Simulation summary

* clean Cu(111), surface Cu atom (bonded to 9 Cu, and to O of the adsorbate; 0.1 Å above the adsorbate-free surface's top heavy atom; one of 4 alike) beside intact adsorbed O3, coverage 1.14 per nm²: r2SCAN on r2SCAN+rVV10 geometries (remark: at best metastable, as a reacted form is lower) ground-state Bader charge of Cu 0.19 e, Cu Bader charge (core-hole state, incl. hole charge) 0.68 e, spread of initial-state Cu 2p3/2 binding-energy shifts over like sites (maximum minus minimum) 0.18 eV
* TiAlN2 (space group No. 141), H bound to the Ti vacancy, H next to 1 N, one Al atom moved from its own site to a site of Ti: r2SCAN lowest of the three local vibrational mode energies of H (host atoms fixed) 102 meV, H LVM energy (middle of 3 modes, fixed host) 105 meV, highest of the three localised-mode energies of hydrogen (frozen host) 400 meV